Simulation summary

According to OFR2, Mg2Zn4Se3Te3 (P3m1) has a mean electron effective mass of 0.14 electron masses.
At the mBJ level, Mg3Se2Te (Imm2, orthorhombic) shows a mean electron effective mass of 0.25 electron masses.
At the GFN1-xTB (tight binding) level, WMo2S2Se4 (Cm, monoclinic) (remark: doubtful) shows a mean electron effective mass of 1.10 electron masses.
At the r2SCAN+D4 level, ordered Ga0.4Al0.6As (Cm, monoclinic) (remark: doubtful) shows a mean electron effective mass of 0.34 electron masses.
According to mTASK, Ca2AuAs (R3m, rhombohedral) has a mean electron effective mass of 0.56 electron masses.
At the AK13 level, NaAg3ZrSe4 (P-43m, cubic) shows a mean electron effective mass of 2.42 electron masses.
According to r2SCAN+D3(BJ), CsRbAu2H6 (I-4m2, tetragonal) (remark: doubtful) has a mean electron effective mass of 0.43 electron masses.
According to LDA, ordered AgI0.75Br0.25 (I-42m, tetragonal) has a mean electron effective mass of 0.15 electron masses.
At the HISS level, Rb2K2BeAs2 (R-3m, rhombohedral) shows a mean electron effective mass of 0.29 electron masses.
According to LDA, Ba2AlAsO6 (Fm-3m, cubic) (remark: doubtful: the gap is so narrow that the bands may be inverted) has a mean electron effective mass of 0.13 electron masses.
According to rMS-RPBEl, In3Al4P4As3 (R3m, rhombohedral) has a mean electron effective mass of 0.36 electron masses.
At the r2SCAN+rVV10 level, Mg2Hg2Se3Te (P3m1) shows a mean electron effective mass of 0.06 electron masses.